Simulation summary

PtS2 (Fd-3m)
functional: HSE
remark: doubtful: it includes the strain energy of another functional's geometry
E_f: -0.46 eV per atom
experimental value: PtS2 (P-3m1): formation enthalpy -108.8 kJ/mol

rhombohedral Cr₃C₂ (No. 167), tungsten incorporated on the chromium sublattice (W_{Cr}), on 1 of 24 sublattice sites
functional: r²SCAN
a: 4.886 Å
c lattice constant: 13.66 Å
average nearest-neighbor distance at the 4-coordinate dopant site: 2.089 Å
volumetric strain based on volume per atom: 1.222 %

orthorhombic Sn₂Ta₂ZrHf (No. 42)
functional: r²SCAN
a: 5.734 Å
b-axis lattice constant: 5.738 Å
c lattice constant: 15.30 Å
mass density: 11.46 g/cc
avg. NN distance r_NN: 2.893 Å
mean interatomic distance between tantalum and its 8 nearest neighbouring atoms: 2.900 Å

hexagonal AlZn₃Sc₂ (No. 194)
functional: r2SCAN+D3(BJ)
electronic density of states near the Fermi level (within about 0.4 eV): 0.688 states/eV per atom

Hf2Ti2VSe10 (C2/m), sheet, 1 layer
functional: HSE06+D3(BJ)
largest atomic spin magnetic moment: 1.779 μ_B

monoclinic Al₃Au₇La₂ (No. 10)
functional: OFR2
electronic density of states near the Fermi level (within about 0.4 eV): 0.461 states/eV per atom

hexagonal Al₂Pt₃Sc (No. 194)
functional: HSE
electronic density of states near the Fermi level (within about 0.4 eV): 0.198 states/eV per atom

orthorhombic Pt₅RhTa₆(001) (No. 71), film thickness 17.8 Å
functional: r²SCAN
surface energy γ: 2.75 J/m²

monoclinic Ti₂La₂SiO₉ (No. 12), cerium incorporated on the lanthanum sublattice (Ce_{La}) (19-fold site), on 1 of 4 sublattice sites
functional: r²SCAN
total magnetic moment per cell: 1 μ_B
largest atomic spin magnetic moment: 0.703 μ_B

tetragonal RuV₇(100) (No. 139), film thickness 10.5 Å
functional: GGA-PBEsol
surface energy γ: 2.90 J/m²

trigonal TiCr₂Ag₂Se₆(101̄1) (No. 162), film thickness 8.3 Å
functional: MACE-MPA-0 (machine-learned potential)
surface energy γ: 0.29 J/m²

rhombohedral Ni₆Fe (No. 148)
functional: MACE-MPA-0 (machine-learned potential)
V/N: 11.1 Å³/atom

Ti2Al (P-62m), (10-10) surface, 13.0 Å film
functional: GGA-PBEsol
surface energy γ: 1.91 J/m²

monoclinic Ti₂HfTe₄Se₂ (No. 15)
functional: MS-B86bl
remark: doubtful: it includes the strain energy of another functional's geometry
mixing energy relative to HfTi₂Se₆ and HfTi₂Te₆ in the P3̄1c structure: 5.041 meV per atom

Pb2GeBr6 (C2/m)
functional: evGW0@r2SCAN
calculated energy gap: 3.26 eV

monoclinic InNiCoSb(100) (No. 4), film thickness 14.6 Å
functional: r2SCAN+rVV10
vacuum work function: 4.50 eV